- K3PrTm2Se6 (C2/m): r2SCAN+rVV10 effective mass of holes in the a direction 0.51 m₀, hole mass along the b-axis 0.52 m₀, effective mass of holes along c* 3.0 m₀
- BeTl2Cl4 (P21/m): r2SCAN+rVV10 mh* (7° from a) 0.68 m₀, hole effective mass at 7 degrees from the direction perpendicular to the ab plane 4.2 m₀, hole mass along the b-axis 5.2 m₀
- SrAg2Rb2Br6 (C2/m): r2SCAN+rVV10 hole mass along the b-axis 0.79 m₀, m*h (2° off [10−1]) 1.5 m₀, hole effective mass at 22 degrees from the direction perpendicular to the ab plane 6.9 m₀
- LaCeMo2O8 (I-4): r2SCAN+U effective mass of holes in the a–b plane 23 m₀
- lithium superoxide (Pbca): r2SCAN meta-GGA hole mass along the b-axis 1.6 m₀, effective mass of holes in the a direction 2.1 m₀
- Cs3V4O8(TeO3)2Cl (Pnnm): r2SCAN+U m*h,∥c 6.8 m₀
- Ag2CeCs2S4 (C2/m): r2SCAN+rVV10 hole mass along the b-axis 0.58 m₀, effective mass of holes in the a direction 6.6 m₀
- BeGeBr4 (Cmcm): r2SCAN+rVV10 effective mass of holes in the a direction 0.31 m₀, m*h,∥c 8.8 m₀, hole mass along the b-axis 11 m₀
- NpScNa2Te4 (P2/m): r2SCAN+rVV10 mh* (11° from a) 0.66 m₀, hole effective mass at 11 degrees from the direction perpendicular to the ab plane 2.0 m₀, hole mass along the b-axis 2.1 m₀
- lanthanum ditelluride (Immm): r2SCAN+rVV10 hole mass along the b-axis 0.21 m₀, effective mass of holes in the a direction 0.67 m₀, m*h,∥c 5.1 m₀
- C13H21Cl2Ir (P-1): r2SCAN+rVV10 m*h (13° off [01−1]) 22 m₀, m*h (17° off [1−1−1]) 35 m₀, hole effective mass at 23° from the normal to the bc plane 48 m₀
- BaTi(PO4)2 (P-3m1): r2SCAN meta-GGA effective mass of holes in the a–b plane 3.4 m₀, m*h,∥c 4.2 m₀
- Mn2PbRb3F9 (P-3m1): r2SCAN+U effective mass of holes in the a–b plane 3.3 m₀, m*h,∥c 24 m₀
- Cs2Cu(SeO4)2 (P-1): r2SCAN meta-GGA effective mass of holes in the a direction 9.3 m₀
- C14H14BrNO5 (P21): r2SCAN+rVV10 hole mass along the b-axis 1.1 m₀
- CrGeWO6 (P42nm): r2SCAN+U effective mass of holes in the a–b plane 7.7 m₀, m*h,∥c 2.9 m₀
- MnZn4Se4S (Imm2): r2SCAN meta-GGA hole mass along the b-axis 0.49 m₀, m*h,∥c 1.1 m₀, effective mass of holes in the a direction 5.7 m₀
- Y2SrF8 (C2/m): r2SCAN meta-GGA m*h (15° off [10−1]) 3.7 m₀, hole mass along the b-axis 12 m₀, m*h (13° off [101]) 18 m₀
- WSr2N3 (P-1): r2SCAN meta-GGA mh* (29° from a) 2.5 m₀, m*h (11° off [1−11]) 7.0 m₀, m*h (24° off [1−1−1]) 16 m₀
- FeCu2AsO6 (P1): r2SCAN+U m*h (17° off [1−11]) 2.6 m₀, m*h (17° off [110]) 8.6 m₀, m*h (7° off [1−1−1]) 28 m₀
- C8H22I6N2Pb (P21/c): r2SCAN+rVV10 m*h,∥c 0.47 m₀, hole mass along the b-axis 0.52 m₀, effective hole mass mh along the reciprocal axis a* 35 m₀
- NbFeNi2O6 (R3): r2SCAN+U effective mass of holes in the a–b plane 4.3 m₀, m*h,∥c 41 m₀
- Li2SrPbCl6 (R3): r2SCAN+rVV10 effective mass of holes in the a–b plane 3.0 m₀, m*h,∥c 35 m₀
- PdFr2As2 (Cmcm): r2SCAN+rVV10 m*h,∥c 0.62 m₀, effective mass of holes in the a direction 1.6 m₀, hole mass along the b-axis 5.9 m₀